First-principles data

Calculations on an O vacancy with 2 H added, near the interface between amorphous SiO2 and the amorphous InGaZnO4 beneath it (model 2) (1.3 Å into the a-InGaZnO4 from interface 2) with HISS (remark: one site in one model; a lower structure may be missing; the passivant doesn't stay bonded at the defect; an unsure charge correction; not checked against measurements) yield a passivation reaction energy (negative if exothermic) exchanging atoms with H2 molecules (Fermi level at mid-gap of amorphous InGaZnO4) of -3.53 eV.